Crystal	Symmetry	Case	Theory	Remark	Result
RhCu4Al5	-	(110) thin film, about 9 Å thick ({310} on the underlying cubic axes), with Co for the outermost Cu	MGGAC	doubtful	largest spin moment on one atom 1.545 μB
FeCoB	Ima2	-	PBEsol+DMFT	-	largest lasting moment of a d shell in the paramagnet 1.317 μB; largest instantaneous moment of a d shell 2.105 μB; mass enhancement of the quasiparticles 2.382
ZrMoS2Te2	Cm	Ta substituting for Zr, 25% Ta	rVV10	-	density of states within about 0.4 eV of the Fermi level 0.656 states/eV per atom
Ba4N2F	R-3m	O replacing N, 1 in 8	SevenNet-0 (machine-learned potential)	-	substitution energy -3.84 eV
MgLa3Ag4	P4/mmm	-	DFT-r2SCAN	-	lattice constant a 3.658 Å; lattice constant c 15.16 Å
(001) γ-manganese dioxide surface	C2/m	15.0 Å film	DFT-PBEsol	not the ground state	net magnetic moment 1.00 μB per atom
(100) Au2Ag2SnBi surface	I4mm	8.3 Å film	DFT-HSE06	-	calculated band gap 0.00 eV
Yb2Pd2In	P4/mbm	Pb replacing In, 1 in 6	DFT-r2SCAN	doubtful: the average over energy may be far from the value at the Fermi level itself, and can even change the other way	density of states within about 0.4 eV of the Fermi level 4.693 states/eV per atom
Mo3Al2C	P4132	O replacing C, 1 in 4	DFT-HSE06	-	density of states within about 0.4 eV of the Fermi level 0.517 states/eV per atom
ZrPtSe2Te2	P-3m1	neutral Se-on-Te antisite, 24-atom cell	r2SCAN+rVV10	-	density of states within about 0.4 eV of the Fermi level 0.275 states/eV per atom
Ta3V2C5	C2/m	-	PET-OMAD-S (machine-learned potential)	without LO-TO splitting	highest zone-center phonon frequency 795 cm⁻¹
InAlTe3	R3m	Sn replacing Al, 1 in 7	rVV10	-	density of states within about 0.4 eV of the Fermi level 0.327 states/eV per atom